- ZnNiV₄B₄ (space group No. 25): r2SCAN meta-GGA modulus of rigidity (G) 176 GPa, elastic modulus (E) 424 GPa
- V₂TaKO₈ (space group No. 164): r2SCAN meta-GGA magnetic moment 0.00 μB/atom
- Mg₃I₂Cl₄ (space group No. 12): r2SCAN+rVV10 V/N 27.2 Å^3/atom
- VScAgSe₄ (space group No. 74): r2SCAN+rVV10 ρ 5.38 g/cm³, energy relative to competing phases 65 meV/atom, cohesive energy E_c 4.34 eV per atom, N(E_F) 0.38 per eV per atom
- Fe₂TeF₄ (space group No. 139), transition: Néel: r2SCAN+U fit to orders, mean field mean-field Néel temperature T_N from energy mapping 935 K
- Pb₃F₁₀ (space group No. 12): r2SCAN+rVV10 V/N 18.6 Å^3/atom
- ZnBa₂F₆ (space group No. 64): r2SCAN meta-GGA E_f -3.67 eV per atom
- magnesium boron nitride (space group No. 123): r2SCAN meta-GGA magnetic moment 0.00 μB/atom
- cubic magnesium stannide: r2SCAN meta-GGA bulk modulus K 46 GPa [lab value: bulk modulus 41.3 GPa (Voigt average from measured stiffnesses)]
- V₃Zr₂Si₄ (space group No. 14): r2SCAN meta-GGA ρ 5.56 g/cm³, energy relative to competing phases -60 meV/atom, cohesive energy E_c 5.73 eV per atom, N(E_F) 0.47 per eV per atom
- Al₂InNaS₄ (space group No. 124): r2SCAN+rVV10 V/N 21.0 Å^3/atom
- IrW₄TaB₂ (space group No. 140): DFT (PBE) ρ 17.22 g/cm³, cohesive energy E_c 7.91 eV per atom, N(E_F) 0.43 per eV per atom